{"compound": "alpha-WC", "system": "+1% biaxial strain in the (0001) plane, other dimensions held", "method": "DFT (PBE)", "density of states within about 0.2 eV of the Fermi level [states/eV per atom]": 0.152, "mean Fermi velocity [10⁵ m/s]": 5.015, "energy relative to the unstrained cell [meV/atom]": 5.882, "mean in-plane stress, positive in tension [GPa]": 8.829}
{"compound": "Zn₄As₂S", "space_group": "#156", "method": "DFT (PBEsol)", "density of states within about 0.2 eV of the Fermi level [states/eV per atom]": 0.096}
{"compound": "MgCd₂", "space_group": "#227", "system": "on the lattice of MgZn2", "method": "r2SCAN meta-GGA", "density of states within about 0.2 eV of the Fermi level [states/eV per atom]": 0.181, "shear modulus (Hill average) [GPa]": 93.46, "Young's modulus (Hill average) [GPa]": 247.0, "elastic constant C11 [GPa]": 313.9, "elastic constant C12 [GPa]": 188.7, "elastic constant C44 [GPa]": 122.2}
{"compound": "Fe4CoNi3", "space_group": "P4mm", "system": "+2.4% biaxial strain in the (100) plane", "method": "DFT (PBEsol)", "density of states within about 0.2 eV of the Fermi level [states/eV per atom]": 1.012, "spin polarisation near the Fermi level [%]": -50.09, "largest spin moment on one atom [μB]": 2.539, "energy relative to the unstrained cell [meV/atom]": 15.06, "mean in-plane stress, positive in tension [GPa]": 9.430}
{"compound": "AgAl", "space_group": "Pm", "method": "MS2", "density of states within about 0.2 eV of the Fermi level [states/eV per atom]": 0.277}
{"compound": "TiWSi", "space_group": "#156", "method": "r2SCAN meta-GGA", "density of states within about 0.2 eV of the Fermi level [states/eV per atom]": 0.471, "mean Fermi velocity [10⁵ m/s]": 2.382}
{"compound": "SiGa", "space_group": "#216", "method": "r2SCAN meta-GGA", "density of states within about 0.2 eV of the Fermi level [states/eV per atom]": 0.563, "mean Fermi velocity [10⁵ m/s]": 7.939, "elastic constant C11 [GPa]": 64.54, "elastic constant C12 [GPa]": 69.50, "elastic constant C44 [GPa]": 9.02}
{"compound": "MoP", "space_group": "#225", "method": "DFT (PBE)", "density of states within about 0.2 eV of the Fermi level [states/eV per atom]": 1.266, "energy relative to the WC type structure [meV/atom]": 672.9}